Simulation summary

When O-site F in hafnia (P42/nmc) is calculated with HSE06 hybrid DFT (remark: this charge state isn't settled), the distance from the F atom to its nearest neighbour, Hf (charge +1) is 2.14 Å, the displacement of the F atom from the lattice site (charge +1) is 0.15 Å, the distance from the F atom to its nearest neighbour, Hf (charge -3) is 2.16 Å and the displacement of the F atom from the lattice site (charge -3) is 1.64 Å.

We ran DD-RSH-CAM on a F interstitial defect in 1T-hafnium disulfide and found that its distance from the F atom to its nearest neighbour, Hf (charge +1) is 2.07 Å and its distance from the F atom to its nearest neighbour, Hf (charge -1) is 2.15 Å.